Calculated properties

According to DFT (r2SCAN), the C40 NbSi2(0001) / 4 atomic planes of hcp Ru(0001) / C40 NbSi2(0001) junction (stack given from the bottom up, 1/3/1 in-plane cell matching, maximum strain 1.6%, parallel close-packed rows) (remark: an idealized interface) has a net areal charge density σ_Bader of the lower NbSi2 of 4.4 e/nm², a net Bader charge per unit area of the Ru of -8.7 e/nm² and a net Bader charge per unit area of the upper NbSi2 of 4.4 e/nm².